Computed values

We ran HSE06 on r²SCAN+rVV10 geometries on tetragonal (P42/nmc) ZrO₂:Dy with Dy at a cation-site fraction of 18.8% and compensating V_O at an O-site fraction of 4.69% (unstressed, disorder represented by a single Zr₂₆Dy₆O₆₁ quasirandom cell) (remark: not checked against measurements; nearer to cubic than to tetragonal; 4f levels left out) and found that its theoretical band gap (counting any defect levels) is 5.41 eV.
When randomly distributed C interstitials in nickel monosilicide (NiSi) in Pnma, no. 62 (6.2 for every 100 lattice sites, starting position chosen with an ML potential) is calculated with PBEsol (remark: the interstitials may not be on their most stable site; many defects may have changed form on relaxing; a cell changed shape, which a film might not allow), the shortest distance from C to the nearest C is 2.62 Å, the shortest distance from C to the nearest Ni is 1.85 Å, the shortest distance from C to the nearest Si is 1.83 Å, the shortest distance from Ni to the nearest Ni is 2.36 Å, the shortest distance from Ni to the nearest Si is 2.14 Å and the shortest distance from Si to the nearest Si is 2.44 Å.
When a Cl atom (bonded to 3 Ir of the surface) of reacted GaCl3 (split into Cl2Ga (on Ir) and Cl (on Ir)) on uncovered (111) face of iridium (surface concentration Γ = 0.98 nm⁻²) is calculated with r²SCAN+rVV10 (remark: other products may be lower), the shortest bond length Cl-Ir (to the surface) is 2.47 Å, the longest bond length Cl-Ir (to the surface) is 2.49 Å and the height above the adsorbate-free surface's top heavy atom is 1.9 Å.
When the reaction Rh(CH2CHCH2)3(g) + 3/4 CH3CH2OH(g) → Rh(s) + 3 CH3CHCH2(g) + 3/4 CH2CO(g) is calculated with CCSD(T) with measured sublimation enthalpies, the reaction enthalpy at 298 K is -0.46 eV.
We ran r²SCAN molecular dynamics on the N primary knock-on atom (PKA) in aluminum nitride (AlN) in P6₃mc, no. 186 (wurtzite phase, 117 eV PKA bonded to 4 Al, 192 atoms, T = 0 K, launched ~3° off [0001̄] and 3° off the vector to a bonded neighbor, aimed to miss the Al atom 1.9 Å ahead by 0.1 Å, one MD run) and found that its potential energy over the perfect crystal's (at 292.4 fs) is 32.68 eV and its potential energy over the perfect crystal's (at 437.7 fs) is 25.57 eV.
When one Xe atom in organosilicate glass (SiCOH) with one methyl group to each Si (modelled as Si22C22O33H66) (at one cell's lowest site, centred 1.97 Å from the nearest atom of the undisturbed glass, closest contact Xe to H 3.03 Å) is calculated with PBE0-D3(BJ) on r²SCAN+rVV10 geometries (remark: not checked against measurements; the glass is a bond-switching model), the solution energy (from the free gas, negative if bound) is -0.24 eV.
When the Σ3 [11̄0] (552)_1/(112)_2 asymmetric tilt boundary in a bcc Mo bicrystal is calculated with RPBE (remark: the same calculation in r2SCAN missed its lab check), the grain boundary energy is 1.733 J/m².
When molybdenum on a lattice site (Mo_Si) in diamond cubic silicon (charge -1, spin 1/2, about D2d symmetry, nucleus: Mo with 4 Si at 2.41 Å, part of the defect and with the most spin) is calculated with HSE06 (remark: transition-metal guests' couplings missed their lab check; the orbital term is left out, and may be large), the isotropic ⁹⁵Mo hyperfine coupling a is 36.4 MHz and the axial ⁹⁵Mo hyperfine coupling b (A∥ = a + 2b) is -16.5 MHz.
We ran r2SCAN on a selenium substitutional on oxygen (Se_O) in wurtzite zinc oxide in P6₃mc, no. 186 (q = +2) and found that its Bader charge of O (mean over 2 atoms 3.3 Å from the defect's centre) is -1.26 e, its Bader charge of Zn (one atom 3.3 Å from the defect's centre) is 1.28 e, its Bader charge of Zn (one atom 3.4 Å from the defect's centre) is 1.28 e, its Bader charge of O (mean over 2 atoms 3.4 Å from the defect's centre) is -1.26 e, its Bader charge of O (mean over 2 atoms 3.5 Å from the defect's centre) is -1.26 e and its Bader charge of O (one atom 4.7 Å from the defect's centre) is -1.28 e.
We ran r²SCAN+rVV10 on a surface Ru atom (bonded to H and 9 Ru; level with the adsorbate-free surface's top heavy atom; one of 2 alike) beside the adsorbed product of the step NMe2* → MeN=CH2* + H* (earlier: NMe2 is adsorbed alone) on uncovered (0001) face of ruthenium (surface concentration Γ = 0.99 nm⁻²) (remark: the product may have lower forms) and found that its bond length Ru-H is 1.91 Å, its shortest bond length Ru-Ru is 2.57 Å and its longest bond length Ru-Ru is 2.74 Å.
We ran RPBE//rev-vdW-DF2 on *SiBrN(CH₃)₂ → *N(CH₃)₂ + *SiBr on the Si-terminated (111) facet of C54-TiSi₂ (remark: not checked against measurements) and found that its reaction energy (each species adsorbed separately) is 0.28 eV.
We ran r²SCAN with HSE06 band edges on Ni on La's site in hexagonal La2O3 in P-3m1 (in the growth that favours it most, with chemical potentials relative to the elements of -1.12 eV for Ni and -7.03 eV for La) (remark: not checked against measurements) and found that its formation energy with Fermi level at valence band top (charge +3) is -1.00 eV, its formation energy with Fermi level at valence band top (charge +2) is -0.31 eV, its formation energy with Fermi level at valence band top (charge +1) is 1.08 eV, its formation energy with Fermi level at valence band top (charge 0) is 2.10 eV, its formation energy with Fermi level at valence band top (charge -1) is 4.00 eV and its formation energy with Fermi level at valence band top (charge -2) is 7.38 eV.
We ran PBE0-D3(BJ)/SMD//B3LYP-D4 on the aqueous-phase reaction of SiF(OSiH₃)₃ with H₃PO₄ to form SiF(OSiH₃)₂(OP(O)(OH)₂) and SiH₃(OH) (purely implicit solvation in pure water, undissociated molecules at 1 M) (remark: checked against only a few measurements) and found that its Gibbs energy of reaction at 25 °C is 15.4 kJ/mol.
We ran DD-r²SCAN on an iron substitutional on silicon (Fe_Si) in sinoite (disilicon dinitride oxide) (most stable geometry for each charge state) (remark: the supercell may bias an open shell's anisotropy; not checked against measurements) and found that its slope of the formation energy with tensile biaxial strain in the (001) plane (charge -1, Fermi level at the valence band top) is -192 meV/% and its slope of the formation energy with tensile strain under uniaxial stress along [100] (charge -1, Fermi level at the valence band top) is -102 meV/%.
We ran HSE06 on V_S–V_S (adjacent, same plane) in free-standing 1T-ZrS₂ monolayer (remark: a shallow level, mostly set by the cell's size; depends on the cell's size; such values missed their lab check) and found that its transition level above valence band (+1/0) is 1.80 eV, its transition level below conduction band (+1/0) is 0.25 eV and its transition level relative to the vacuum level (+1/0) is -5.31 eV.
We ran r²SCAN+rVV10 on Ca-Zr co-doped wurtzite AlN with 16.7% Ca and 16.7% Zr on the cation sites ((0001) thin film under +2% biaxial strain, one quasirandom Al₃₂Ca₈Zr₈N₄₈ supercell) and found that its mean Bader charge of Al is 2.48 e, its mean Bader charge of Ca is 1.44 e, its mean Bader charge of Zr is 2.28 e and its mean Bader charge of N is -2.27 e.
When a Ga atom (neighbours O at 1.83, 1.84 and 1.90 Å; H at 1.64 Å; nearest metal Zn at 2.84 Å; 1.64 Å from the defect) at an O vacancy holding two H (charge +2; as one H on metal and a hydroxyl; the missing O was bonded to 2 Ga and 1 Zn; nearest metals Ga at 1.8 Å, Ga at 1.9 Å, Zn at 2.1 Å, Ga at 2.5 Å and Ga at 3.7 Å) in non-crystalline In–Ga–Zn oxide with [In]:[Ga]:[Zn] = 2:1:1 is calculated with r2SCAN (remark: such values missed their lab check; a learned potential made the glass), the quadrupole coupling C_Q of ⁷¹Ga is 19.1 MHz and the field-gradient asymmetry η is 0.62.
We ran rev-vdW-DF2 on gold adatom on free-standing single-layer 1T-HfSe₂ and found that its most stable charge with Fermi level in mid gap is 1 e.
We ran LC-ωPBE-D3(BJ)/SMD//B3LYP-D4 on the aqueous oxidation of the Si-Si bond of SiF-Si under the dimer of a nine-atom cage cut from Si(100) and capped with H (a cluster model of silicon) by HO2⁻ (3 extra explicit H2O, [etchant] = 1 M, multistep oxidation pathway) (remark: this method missed its lab check) and found that its Gibbs energy barrier at 25 °C (largest rise from the reactants or any minimum reached first) is 29.3 kJ/mol and its log10 of the Eyring rate per bond in s⁻¹ (25 °C, 1 mol/L of etchant) is 7.7.
When a free-standing (101) film of 5 cation layers cut from tetragonal (P42/nmc) Hf0.5Zr0.5O2 (indexed on a 3.6 × 3.6 × 5.2 Å cell, Hf and Zr in alternate planes, 2×1 cell, bare) is calculated with r²SCAN+rVV10 (remark: not checked against measurements), the mean cation Bader charge in cation layer 1 (counted from the surface, mean of both faces) is 2.67 e, the mean cation Bader charge in cation layer 2 (counted from the surface, mean of both faces) is 2.69 e and the mean cation Bader charge in cation layer 3 (counted from the surface, mean of both faces) is 2.69 e.
When near-interfacial V_O in an amorphous HfO₂/InGa₃Zn₂O₈ bilayer, both layers amorphous (1.4 Å into the amorphous InGa3Zn2O8 from interface 1, total charge +2, reaction: H in the O vacancy + H on a nearby anion → the vacancy + H2) is calculated with r2SCAN (remark: one path at one site in one model; only H's modes are counted; not checked against measurements), the zero-point correction to the forward barrier (with hydrogen) is -0.134 eV, the zero-point correction to the forward barrier (with deuterium) is -0.095 eV, the zero-point correction to the reverse barrier (with hydrogen) is -0.055 eV, the zero-point correction to the reverse barrier (with deuterium) is -0.039 eV, the zero-point correction to the reaction energy (with hydrogen) is -0.078 eV and the zero-point correction to the reaction energy (with deuterium) is -0.055 eV.
We ran r²SCAN on r²SCAN+rVV10 geometries on a surface Co atom (bonded to 9 Co, and to C and S of the adsorbate; 0.3 Å above the adsorbate-free surface's top heavy atom) beside reacted thiophene (rearranged) on uncovered (0001) face of cobalt (surface concentration Γ = 1.19 nm⁻²) (remark: other products may be lower) and found that its Bader charge of Co (ground state) is 0.19 e, its Bader charge of Co (with the core hole, counting its charge) is 0.08 e, its local spin moment of Co (ground state) is 1.35 μB and its local spin moment of Co (with the core hole) is 0.29 μB.
When an O atom (bonded to 2 In and 2 Zn; 3.58 Å from the defect) at an O vacancy holding one H (charge -1; as H on metal; the missing O was bonded to 1 Ga and 2 Zn; nearest metals Ga at 1.8 Å, Zn at 2.0 Å, Zn at 2.7 Å, Ga at 3.0 Å and Ga at 3.3 Å) in a-InGaZnO₄ obtained at a quenching rate of 3 K ps⁻¹ is calculated with LAK on r²SCAN geometries (remark: such values missed their lab check; a learned potential made the glass; metals trap two of the electrons, and in HSE06 such forms are almost never as stable as charge +1; includes a lasting rearrangement of the glass; the sign means little, as η is near 1), the quadrupole coupling C_Q of ¹⁷O is 2.59 MHz.
When a shorted capacitor of polar (Pca21) Hf0.5Zr0.5O2 (111) between Ir(111) electrodes (8 cation planes thick, ordered alloy, fcc Ir strained to fit the film, abrupt single-domain model, polarization counted from cubic fluorite, planes counted from the interface that the polarization points away from) is calculated with r²SCAN+rVV10 (remark: not checked against measurements), the out-of-plane polar cation-anion offset in cation plane 7 is 0.17 Å and the out-of-plane polar cation-anion offset in cation plane 8 is 0.23 Å.